Calculated properties

crystal & symmetry & system & theory & remark & result \\
\hline
rock-salt indium nitride & #225 & (001) facet, thickness t = 11.8 Å & LDA (VWN) & doubtful & electronic density of states near the Fermi level (within about 0.2 eV) 0.111 states/eV per atom \\
MgY2NiCu & Cmmm & - & r²SCAN & - & electronic density of states near the Fermi level (within about 0.4 eV) 0.739 states/eV per atom \\
YSc5N6 & #12 & (100) facet, thickness t = 20.6 Å & PBE & - & computed band-gap energy 0.00 eV \\
LaY3Ge2I4 & #6 & - & PBEsol0 & - & computed band-gap energy 1.20 eV \\